DFT results

Q: What does transition-state theory on optB88-vdW//r2SCAN+rVV10 give for the reaction Mo(C6H6)2 → C12H11Mo* + H* (by C-H scission) at a full inhibitor layer of butanethiol (bound by BuSH → C4H9* + S* + ½ H2; 2.7 per nm²) on clean W(110) (at a gas pressure of 10 Pa, in a 1.48 nm² simulation cell) (remark: not checked against measurements; a structure isn't fully relaxed; assumes that the H is carried off; from a constrained structure, not a true saddle; the inhibitors move aside, over an unknown barrier; the top may be a constrained point on the way into the layer; the true top may be higher; with estimated vibrations)?
A: The log₁₀ of the net reaction rate per surface site (s⁻¹) at 150 °C, side reactions ignored is -7.3, the log₁₀ of the net reaction rate per surface site (s⁻¹) at 250 °C, side reactions ignored is -6.0 and the log₁₀ of the net reaction rate per surface site (s⁻¹) at 350 °C, side reactions ignored is -5.1.

Task: estimate the transition-state theory on HSE06-D3(BJ)//r2SCAN+rVV10 (no better than guessing on published processes) result for the initial uptake of tricarbonyl(trimethylenemethane)ruthenium with no inhibitor on Si(100)-(2×1), with one H on each dimer atom versus amorphous SiO2 with 4.1 OH per nm² (precursor at 10 Pa) (remark: r2SCAN+rVV10 missed its lab check on sticking probabilities; first steps on ideal surfaces, not a film's selectivity; one patch of a glass that a learned potential made; the limits are for a further step that takes 1 s or no time; the reference surface relaxed to a lower form; the slab has a lower form; this approach missed its lab check on selectivity; uptake on H-terminated Si is rough).
Answer: lower-limit uptake-rate ratio of hydrogen-passivated silicon to SiO2 at 250 °C (log10 scale) -7.3, lower-limit uptake-rate ratio of hydrogen-passivated silicon to SiO2 at 350 °C (log10 scale) -5.8, upper bound of log₁₀ of the uptake rate on hydrogen-terminated silicon relative to SiO2 at 250 °C -5.1 and upper bound of log₁₀ of the uptake rate on hydrogen-terminated silicon relative to SiO2 at 350 °C -1.9

Task: estimate the RPBE//rev-vdW-DF2 result for a (131) slab of TiSi2 (#70) (outer planes as cut: TiSi2/TiSi/Si/TiSi2 at depths of 0.0/1.7/1.8/2.3 Å, axes: 4.8 × 8.3 × 8.5 Å) (remark: not checked against measurements; the surface reconstructs far from this termination).
Answer: work function φ 3.9 eV
Experiment gives TiSi2 (Fddd) a work function of 3.95 eV.

Q: What does scalar-relativistic MP2 give for an isolated pair of neutral Na and Tl atoms (lowest electronic state found, head-on collision, by centre-of-mass energy) (remark: not checked against measurements; lacks spin-orbit coupling, which matters here)?
A: The internuclear separation at closest approach for E = 1 eV is 2.206 Å, the internuclear separation at closest approach for E = 3 eV is 1.951 Å, the internuclear separation at closest approach for E = 10 eV is 1.617 Å, the internuclear separation at closest approach for E = 30 eV is 1.326 Å and the internuclear separation at closest approach for E = 100 eV is 1.041 Å.

Task: estimate the B2GP-PLYP-D3(BJ)//ωB97X-D3(BJ) result for the gas-phase dissociation ZnMe(SH) → ZnMe + SH (remark: not checked against measurements).
Answer: ΔE_diss(0 K) 3.65 eV

Task: estimate the r2SCAN+rVV10 result for an M-phase (P21/c) Hf0.5Zr0.5O2 (010) film with 6 layers of metal ions and vacuum on both sides (hafnium and zirconium occupying alternate planes, 2 H2O added to each face of the 27 Å² cell) (remark: not checked against measurements).
Answer: average bond length in cation layer 1 from the surface (averaged over both surfaces) 2.135 Å, average bond length in cation layer 2 from the surface (averaged over both surfaces) 2.137 Å and average bond length in cation layer 3 from the surface (averaged over both surfaces) 2.135 Å

Task: estimate the transition-state theory on CCSD(T)//PBE0-D3(BJ) result for the gas-phase reaction MoF4 + H2 → MoHF3 + HF (remark: not checked against measurements; oxidative addition wasn't searched).
Answer: log10(k′/s⁻¹), with k′ the pseudo-first-order rate constant at 100 Pa co-reactant and 200 °C -9.5, log10(k′/s⁻¹), with k′ the pseudo-first-order rate constant at 100 Pa co-reactant and 300 °C -7.1 and log10(k′/s⁻¹), with k′ the pseudo-first-order rate constant at 100 Pa co-reactant and 400 °C -5.3

Q: What does CCSD(T)//PBE0-D3(BJ) give for the gas-phase reaction SnCl3(OtBu) → SnCl3 + OtBu (remark: not checked against measurements)?
A: The bond dissociation enthalpy, ΔH_298 is 324.9 kJ mol⁻¹.